Computed values

Mg2RhPt5 (Pbam) was studied in DFT (r2SCAN), where its interband contribution to ε2 at 0.5 eV equals 54, its interband contribution to ε2 at 0.75 eV equals 42, its interband contribution to ε2 at 1 eV equals 49, its interband contribution to ε2 at 1.25 eV equals 41, its interband contribution to ε2 at 1.5 eV equals 34 and its interband contribution to ε2 at 2 eV equals 21.
CrFe4Pd (F-43m) was studied in DFT (r2SCAN), where its interband contribution to ε2 at 0.5 eV equals 21, its interband contribution to ε2 at 0.75 eV equals 62, its interband contribution to ε2 at 1 eV equals 59, its interband contribution to ε2 at 1.25 eV equals 45, its interband contribution to ε2 at 1.5 eV equals 34 and its interband contribution to ε2 at 2 eV equals 22.
Zr6ZnSn (Pm-3) was studied in DFT (r2SCAN), where its interband contribution to ε2 at 3 eV equals 10 and its interband contribution to ε2 at 5 eV equals 7.6.
Ba2CuAs3 (Fmmm) was studied in r2SCAN+rVV10, where its interband contribution to ε2 at 0.5 eV equals 33, its interband contribution to ε2 at 0.75 eV equals 16, its interband contribution to ε2 at 1 eV equals 14, its interband contribution to ε2 at 1.25 eV equals 8.7, its interband contribution to ε2 at 1.5 eV equals 8.2 and its interband contribution to ε2 at 2 eV equals 11.
Within r2SCAN+rVV10, CaZn2BiSb (P3m1) is found to have an interband contribution to ε2 at 0.5 eV of 3.4, an interband contribution to ε2 at 0.75 eV of 2.1, an interband contribution to ε2 at 1 eV of 1.4, an interband contribution to ε2 at 1.25 eV of 2.0, an interband contribution to ε2 at 1.5 eV of 3.9 and an interband contribution to ε2 at 2 eV of 9.8.
Within DFT (r2SCAN), ordered CaMgGe0.5Si0.5 (P-6m2) is found to have an interband contribution to ε2 at 3 eV of 12 and an interband contribution to ε2 at 5 eV of 6.7.
Sc5MoRu6 (Immm) was studied in DFT (r2SCAN), where its interband contribution to ε2 at 0.5 eV equals 37, its interband contribution to ε2 at 0.75 eV equals 27, its interband contribution to ε2 at 1 eV equals 12, its interband contribution to ε2 at 1.25 eV equals 15, its interband contribution to ε2 at 1.5 eV equals 26 and its interband contribution to ε2 at 2 eV equals 24.
Within DFT (r2SCAN), Y3ZrIr8 (R3m) is found to have an interband contribution to ε2 at 3 eV of 14 and an interband contribution to ε2 at 5 eV of 7.6.